Simulation summary

optB88-vdW predicts that trigonal MoSTe₃W [P3m1] has a volume of 25 Å³/atom.